DFT results

When Ta at the Hf position (Ta_Hf) (site 2 of 2) in hafnium titanium nitride (HfTiN2) (space group P-3m1, #164) (11.1% Ta substitution) is calculated with DFT (r2SCAN), the lattice parameter a is 3.101 Å, the unit-cell edge length c is 15.14 Å, the average distance from the dopant site to its 6 nearest neighbors is 2.258 Å and the relative change in mean atomic volume is -0.398 %.

When W at the Cr position (W_Cr) (8-fold site) in Mo4Cr3 intermetallic (space group I4/mmm, #139) (1-in-15 replacement) is calculated with DFT-PBEsol, the substitution energy is 0.0 eV.

We ran TM on a (110) slab of V3Au2 intermetallic (space group I4/mmm, #139) (6.5 Å thick film) and found that its work function Φ is 4.7 eV.

When a neutral Ag vacancy (4-fold site) in BaAg2GaGe (space group P4/nmm) (30-atom cell) is calculated with DFT-PBEsol, the electronic density of states near the Fermi level (within about 0.4 eV) is 0.549 states/eV per atom.

When Ge substituting for Al in Au6CuAl2 (space group Fmmm) (1 in 6) is calculated with DFT-PBEsol, the electronic density of states near the Fermi level (within about 0.4 eV) is 0.304 states/eV per atom.

When Zn5Se3Te2 (space group R3m, #160) is calculated with DFT-PBEsol, the formation enthalpy is -0.5 eV/atom.

When ScTi4In5 intermetallic (space group P4/mmm, #123) is calculated with r2SCAN+D3(BJ), the formation enthalpy is -0.3 eV/atom.

When barium gold silicide (BaAu6Si8) (space group R-3, #148) is calculated with MS-B86bl, the electronic density of states near the Fermi level (within about 0.4 eV) is 0.343 states/eV per atom.

We ran DFT (r2SCAN) on a neutral Cr vacancy in La2ZnCrO6 (space group R-3) (40-atom cell, from the pure elements) (remark: doubtful) and found that its E_form is 8.9 eV.

Experiment gives HfB2 (P6/mmm) a work function of 3.5 eV (thermionic emission). When a (10-11)-oriented hexagonal hafnium diboride surface (6.4 Å thick film) is calculated with DFT-PBEsol, the work function Φ is 4.2 eV.

We ran DFT (LDA) on a (001) film of Ta2W intermetallic (t ≈ 10 Å, outermost Ta atoms replaced with Ti) and found that its electronic density of states near the Fermi level (within about 0.2 eV) is 0.814 states/eV per atom.

When a neutral S vacancy (V_S) (next to 3 Cd and 1 Zn) in CdZn5S2Se4 (space group P3m1, #156) (36-atom simulation cell, with respect to the elemental phases) is calculated with MACE-MPA-0 (machine-learned potential), the E_form is 2.5 eV.

We ran MACE-MPA-0 (machine-learned potential) on TaPd2Au6 (space group C2/m) and found that its B0 is 149 GPa.

We ran hybrid DFT (HSE06) on a neutral interstitial O atom (O_i) in scandium hafnium nitride (ScHf6N8) (space group Fm-3m, #225) (30-atom simulation cell, with respect to the elemental phases) (remark: doubtful: it includes the strain energy of another functional's geometry) and found that its E_form is 1.1 eV.

When InAl4Sb5 (space group I-4m2) is calculated with PET-MAD-S 1.6 (machine-learned potential), the B0 is 49 GPa.

We ran r2SCAN+rVV10 on Sb at the Ir position (Sb_Ir) in B2 IrAl (1-in-16 replacement) (remark: doubtful: it includes the strain energy of another functional's geometry) and found that its substitution energy is 5.6 eV.

When Ba2LaTaO6 (space group R-3) is calculated with DSH, the computed maximum gap around the Fermi energy is 6.184 eV and the computed ε(lowest unoccupied) − ε(highest occupied) is 6.184 eV.

When a (010)-oriented TlHfS2F surface (space group P2_1/m, #11) (12.7 Å thick film) is calculated with TM (remark: doubtful: it includes the strain energy of another functional's geometry), the surface energy γ is 0.6 J/m2.

When a neutral Al vacancy (V_Al) (next to 10 Al and 2 Cu) in CuAl7 intermetallic (space group P1, #1) (supercell size: 32 atoms, chemical potential limit: Al-rich) is calculated with PET-MAD-S 1.6 (machine-learned potential), the E_form is 0.8 eV.

We ran DFT (r2SCAN) on Pb2SSe (space group Cm, #8) and found that its lattice parameter a is 14.27 Å, its b is 4.294 Å, its unit-cell edge length c is 12.19 Å and its angle β between the conventional lattice vectors a and c is 115.4 degrees.

When a (010)-oriented Mg2CdS2Se surface (space group Cmc2_1, #36) (10.7 Å thick film) is calculated with DFT (LDA), the E_vac − E_CBM is 4.1 eV.

We ran DFT (LDA) on NaBa4B3N6 (space group Im-3m) and found that its computed maximum gap around the Fermi energy is 1.957 eV and its computed ε(lowest unoccupied) − ε(highest occupied) is 1.957 eV.

When the (11-20) surface of HgZnO2 (space group R-3m) (9.6 Å film) is calculated with r2SCAN+D4, the E_vac − E_CBM is 4.2 eV.

We ran HSEsol on a (110) slab of Sc4ZrAg intermetallic (space group P4/mmm, #123) (9.0 Å thick film) (remark: doubtful: it includes the strain energy of another functional's geometry) and found that its surface energy γ is 1.3 J/m2.

We ran DFT (LDA) on neutral Pd on the Au site (Pd_Au) in PdAu2Ag5 intermetallic (space group Pbam, #55) (32-atom simulation cell, with respect to the elemental phases) (remark: doubtful: it includes the strain energy of another functional's geometry) and found that its E_form is 0.2 eV.

When Cu at the Ni position (Cu_Ni) (site 1 of 2) in nickel zinc oxide (Ni4ZnO8) (space group R-3m, #166) (1-in-8 replacement) is calculated with DFT-PBEsol (remark: not the ground state; doubtful), the substitution energy is 0.7 eV.

When a neutral Ti vacancy (V_Ti) (site 1 of 2) in titanium niobium carbide (TiNbC) (space group R3m, #160) (24-atom simulation cell, with respect to the elemental phases) is calculated with hybrid DFT (HSE06) (remark: doubtful: it includes the strain energy of another functional's geometry), the E_form is 4.3 eV.

We ran hybrid DFT (HSE06) on NaH2S2O4 (space group C2) (remark: doubtful: two programs disagree under PBEsol) and found that its lattice parameter a is 15.19 Å.

When Cd at the Ga position (Cd_Ga) (site 1 of 2) in Cu11Ga3 intermetallic (space group Pm, #6) (1-in-6 replacement) is calculated with OFR2, the electronic density of states near the Fermi level (within about 0.4 eV) is 0.298 states/eV per atom.

When O at the B position (O_B) in AlB2 (aluminium diboride) (space group P6/mmm, #191) (1-in-36 replacement) is calculated with DFT (LDA) (remark: doubtful: it includes the strain energy of another functional's geometry), the substitution energy is -0.5 eV.

We ran DFT (r2SCAN) on the (11-20) surface of Mg2Cd3SSe4 (space group R3m) (6.3 Å film) and found that its surface energy γ is 0.5 J/m2.

We ran hybrid DFT (HSE06) on barium strontium palladium telluride (Ba3SrPd4Te4) (space group C2, #5) and found that its volume is 29 Å³/atom.